Calculated properties

CdZnSeTe (R3m), (11-20) surface, 12.7 Å film / PBE+D4 (remark: doubtful: it includes the strain energy of another functional's geometry) / surface energy γ 0.27 J m-2
bridgmanite (MgSiO3), (001) facet, 7.1 Å thick / PET-OMat-S (machine-learned potential) / surface energy γ 1.25 J m-2
sinoite (Si2N2O), (110) facet, 18.8 Å thick / RPBE+D3 (remark: doubtful: it includes the strain energy of another functional's geometry) / surface energy γ 1.95 J m-2
hcp Co (0001) surface (P6_3/mmc, no. 194), 13.9 Å thick / EAM (force field) / surface energy γ 2.31 J m-2 [observed: Co (β (HCP), P63/mmc): mean surface energy = 2.1 J/m²]